DFT results

| Crystal | Symmetry | Case | experiment | Method | Remark | ΔE_f [eV atom⁻¹] |
|---|---|---|---|---|---|---|
| Ag₂ZnSnS₂Te₂ | Aem2 | - | - | DFT (PBEsol) | - | -0.19 |
| KHgBr3 | Pm-3m | - | KHgBr3 (phase not stated): formation enthalpy -550.2 kJ/mol | optB88-vdW | - | -1.35 |
| L21 NbCo₂Al | - | - | - | RPA@PBEsol | doubtful: it includes the strain energy of another functional's geometry | -0.38 |
| Ta₃Cu₂ | I4/mmm | - | - | MACE-MPA-0 (machine-learned potential) | - | 0.06 |
| Hf2NbS5Te | Cm | - | - | RPA@r2SCAN | - | -1.44 |
| NbWCo₄ | F-43m | - | - | DFT (r2SCAN) | - | 0.00 |
| Ca₂PdAu₃Ga₂ | P3m1 | - | - | optB88-vdW | doubtful: it includes the strain energy of another functional's geometry | -0.69 |
| NaCl₃ | R-3m | - | - | RPA@r2SCAN | doubtful: it includes the strain energy of another functional's geometry | -1.01 |
| Ta2CSeTe | P3m1 | - | - | r2SCAN+rVV10 | - | -0.74 |
| BaPdIrSi₂ | I-4m2 | - | - | SCAN | doubtful: it includes the strain energy of another functional's geometry | -0.77 |
| Sr₂AgO₂I | R-3m | - | - | WC | - | -1.94 |
| NbNi₄Al | F-43m | - | - | DFT-LDA | - | -0.34 |
| Zn₆NAsBi₂ | Fm-3m | - | - | DFT (PBEsol) | - | 0.27 |
| RbBe₄As₂P | C2/m | - | - | TM | - | -0.20 |
| Ge6SSe4Te | P3m1 | - | - | rSCAN | - | -0.14 |
| Ag₂PtCu₄Al₃ | P3m1 | - | - | MACE-MPA-0 (machine-learned potential) | - | -0.08 |
| YRh₂P₂ | P4/nmm | - | - | hybrid DFT (HSE06) | doubtful: it includes the strain energy of another functional's geometry | -1.33 |
| Mg₂BiSbN₄ | Pmn2₁ | - | - | vdW-DF-cx | doubtful: it includes the strain energy of another functional's geometry | -0.24 |
| SiH₃Br | Cmc2₁ | - | - | DFT-LDA | - | -0.33 |
| In₄NAsP₂ | P3m1 | - | - | BEEF-vdW | doubtful: it includes the strain energy of another functional's geometry | 0.02 |
| Ag₄CuNiSn₂ | Pm | - | - | BLYP | doubtful: it relaxed to a cell whose proportions differ from the given one's by over 8% | 0.15 |
| K5PtAgO2 | P4/mmm | - | - | GAM | - | -0.58 |
| Sc₂Al₆AsP₃ | Amm2 | - | - | DFT (r2SCAN) | - | -0.37 |
| Y₂FeCo₃ | R-3m | - | - | MS2 | - | -0.18 |
| H4CdO2F2 | C2/m | - | - | RPA@r2SCAN | - | -1.45 |
| K₂SrZn₂Se₃S | P1 | P1 configuration, 41% heteroatomic pairs | - | hybrid DFT (HSE06) | - | -1.33 |
| KInSe₂ | I-42d | - | - | hybrid DFT (HSE06) | - | -1.01 |
| GaAlBAs₃ | Cm | - | - | RPA@r2SCAN | - | -0.30 |
| Co₂PdPtNi₅ | P-1 | P-1 configuration, 100% heteroatomic pairs | - | PET-OMat-S (machine-learned potential) | - | -0.01 |
| Sc₄RuCu₂Zn | R-3m | - | - | hybrid DFT (HSE06) | - | -0.45 |
| Zr₃TiHf₂Ge₄ | Amm2 | - | - | rev-vdW-DF2 | doubtful: it includes the strain energy of another functional's geometry | -0.73 |
| In₅PAs₄ | R-3m | - | - | DFT (r2SCAN) | - | -0.14 |